Computed values

transition-state theory on HSE06-D3(BJ)//r2SCAN+rVV10 run on methyl-functionalized amorphous SiO2 (model of SiOCH) with 2.8 Si-CH3/nm² and 1.4 OH/nm², MoCl5 adsorbed on a full inhibitor layer of butylphosphonic acid (bound by BuPO3H2 + OH* → PC4H10O3* + H2O; 0.7 per nm²), 1.45 nm² cell, gas at 10 Pa (remark: not checked against measurements; one patch of a glass that a learned potential made; the slab may have a lower form; with estimated vibrations) finished: log10 of the equilibrium site occupancy (fraction of sites) by the intact molecule at 400 °C, neglecting reactions = -2.5
r2SCAN+rVV10 with HSE06 band edges run on cristobalite-like GeSe2 (I-42d), substitutional Sb impurity at the Ge site (remark: a charge may not be stable; this method missed its lab check on levels) finished: zero-phonon line for electron capture in charge state 0 = 1.25 eV, Franck–Condon shift for electron capture at charge 0 = 0.40 eV, average vibrational quantum for electron capture by a centre of charge 0 = 21 meV, lower bound on the HR factor for electron capture at charge 0 = 19.6, classical barrier for nonradiative electron capture in the 0 charge state = 0.44 eV, emission bandwidth at 300 K for electron capture by a center of charge 0 = 0.35 eV
r2SCAN ΔSCF on r2SCAN+rVV10 geometries run on clean (0001) surface of cobalt, C atom (bonded to O and 2 C, and to Co of the surface; one of 2 alike) of intact adsorbed acetylacetone (enol), coverage 1.19 per nm² (remark: not checked against measurements) finished: core-level C 1s binding-energy shift (relative to C bonded to O and 2 C in gaseous Hacac, 1.31, 1.38 and 1.49 Å from its heavy neighbours, after adding the adsorbate-free surface's work function) = -2.52 eV, initial-state part of the C 1s shift (relative to C bonded to O and 2 C in gaseous Hacac, 1.31, 1.38 and 1.49 Å from its heavy neighbours, after adding the adsorbate-free surface's work function) = 1.01 eV, final-state (screening) part of the C 1s shift (relative to C bonded to O and 2 C in gaseous Hacac, 1.31, 1.38 and 1.49 Å from its heavy neighbours, after adding the adsorbate-free surface's work function) = -3.53 eV
r2SCAN with semicore states run on amorphous 1:3:2 indium-gallium-zinc oxide, O atom (bonded to 2 Ga and 2 Zn at 1.90 to 2.06 Å), defect-free, quenched sample 1 (remark: such values missed their lab check; a learned potential made the glass) finished: nuclear quadrupole coupling constant C_Q of ¹⁷O = 3.36 MHz
ωB97M(2)//PBE0-D3(BJ) run on gas-phase reaction CdEt2 → CdEt + Et (remark: the same calculation in ωB97M-V missed its lab check) finished: bond dissociation enthalpy, ΔH_298 = 233.4 kJ mol⁻¹
rev-vdW-DF2 run on surface reaction CH3NC(CH3)NCH_ads → CH3NC(CH3)NC_ads + H_ads on NiAl(110), Al/Ni termination finished: C-H bond length in the transition state (breaking bond) = 1.64 Å, magnitude of the imaginary frequency at the transition state in the rigid-slab approximation = 764 cm⁻¹, Bader charge on the adsorbate in the transition state (net) = -1.72 e, ΔE_ZPE‡ for the forward reaction = -0.14 eV
PW6B95-D3(BJ)//ωB97X-D3(BJ) run on reactant complex of the gas-phase reaction Al(CH3CH(CH3)O)(CH3)2 + Si(O)(OSiH3)2 → Al(OSi(OSiH3)2(OCH(CH3)2))(CH3)2, singlet; second reactant: a molecular model of a silanone, which is an Si=O; surface modeled: silica (remark: not checked against measurements) finished: H_rel (298 K, separated reactants as zero) = -237.2 kJ mol⁻¹
PW6B95-D3(BJ)//ωB97X-D3(BJ) run on the gas-phase reaction Hf(CH3O)(MeCp)2(CH3) + Si(NH2)4 → Hf(CH3O)(MeCp)2(NH2) + Si(CH3)(NH2)3, second reactant: a molecular model of an amino group; surface modeled: silicon nitride (remark: not checked against measurements; another of the model's groups binds in the highest saddle, which may lie too low; part of the path wasn't followed, so the barrier may be higher) finished: activation enthalpy ΔH‡ at 298 K for the singlet pathway from isolated reactants = 78.1 kJ mol⁻¹
r2SCAN meta-GGA run on amorphous 5:1:3 indium-gallium-zinc oxide, In atom (bonded to 5 O; 3.95 Å from the defect) at an O vacancy holding one H (charge +1; as H on metal; the missing O was bonded to 3 In and 1 Zn; nearest metals Zn at 1.6 Å, In at 2.1 Å, In at 2.6 Å, Zn at 3.0 Å and In at 3.0 Å) (remark: not checked against measurements; a learned potential made the glass; without the cell's charged background, about 0.2 eV higher per unit of positive charge; with the core hole its sign may differ) finished: initial-state In 1s core-level shift (CLS) from the mean In binding energy in the defect-free film = -0.22 eV, ΔE_B(In 1s, initial state) with respect to the same site in the defect-free cell = 0.02 eV
RPBE run on GaAs (F-43m), periodically ordered alloy containing 1 Y_Ga per 8 Ga lattice sites, neutral Ga7YAs8 cell of symmetry F-43m, in tension along [111], other stresses relaxed finished: true tensile stress at 12.5% strain = 6.09 GPa, true tensile stress at 15% strain = 4.62 GPa
harmonic transition-state theory on rev-vdW-DF2 run on the reaction BH* → B* + H* on Ir(111) (remark: this method missed its lab check on barriers) finished: log10 of the forward rate constant in s⁻¹ at 200 °C = 9.1, log10 of the forward rate constant in s⁻¹ at 300 °C = 9.8, log10 of the forward rate constant in s⁻¹ at 400 °C = 10.3, log10 of the backward rate constant in site⁻¹ s⁻¹ at 300 °C and unit coverages = 11.6
PBE0-D3(BJ) run on gaseous Al(CH3)BrCl finished: molecular dipole moment = 1.98 D, orbital energy of the HOMO, ε_HOMO = -8.52 eV, calculated HOMO-LUMO gap = 7.49 eV, vibrational zero-point energy = 100.8 kJ mol⁻¹, S° at 298 K = 353 J/(mol K)